Computed values

UCdPN [P4/nmm] | r²SCAN (remark: the magnetic order is undecided) | largest local moment 1.63 μB | J_s 0.32 T
NaCa2Ni2V2O8(AsO4) [P21/c] | r2SCAN+U (remark: the magnetic order is undecided) | largest local moment 1.71 μB | J_s 0.00 T | E(lowest non-FM order) − E(FM) 0.0 meV per magnetic atom
α1-Cr2P2O7 | r2SCAN+U | largest local moment 3.15 μB | J_s 0.00 T | E(lowest non-FM order) − E(FM) -7 meV per magnetic atom
Ni2GeO4 [Fd-3m] | r²SCAN | largest local moment 1.65 μB | J_s 0.00 T | E(lowest non-FM order) − E(FM) -4.8 meV per magnetic atom [measured: ordered moment 2.2 μB (spinel, for Ni, neutron diffraction)]
GeMoO4 [C2/m] | r²SCAN | largest local moment 0.31 μB | J_s 0.00 T | E(lowest non-FM order) − E(FM) -5 meV per magnetic atom
MnGe7O16 [Cmmm] | HSE (remark: the magnetic order is undecided) | largest local moment 2.58 μB | J_s 0.16 T | E(lowest non-FM order) − E(FM) 0.0 meV per magnetic atom
Co6Al5Ge [Cmmm] | r²SCAN | largest local moment 0.71 μB | J_s 0.00 T | unsigned degree of spin polarisation at E_F 0.00 % | E(lowest non-FM order) − E(FM) -26 meV per magnetic atom
Ni2Mn8N9 [Cmmm] | r²SCAN (remark: the magnetic order is undecided) | largest local moment 3.34 μB | J_s 0.06 T | unsigned degree of spin polarisation at E_F 4 % | E(lowest non-FM order) − E(FM) -111 meV per magnetic atom
Nb8V [I4/mmm] | r²SCAN | largest local moment 1.51 μB | J_s 0.00 T | unsigned degree of spin polarisation at E_F 0.00 % | E(lowest non-FM order) − E(FM) -40 meV per magnetic atom
Lu2CrSbO7 [P4122] | r2SCAN+U (remark: the magnetic order is undecided) | largest local moment 2.43 μB | J_s 0.27 T | E(lowest non-FM order) − E(FM) 0.0 meV per magnetic atom
Mn2PtO6 [Pnnm] | r2SCAN+U | largest local moment 2.54 μB | J_s 0.00 T | E(lowest non-FM order) − E(FM) -25.3 meV per magnetic atom
Cr2TiV2O10 [Pc] | r2SCAN+U | largest local moment 2.31 μB | J_s 0.00 T | E(lowest non-FM order) − E(FM) -17 meV per magnetic atom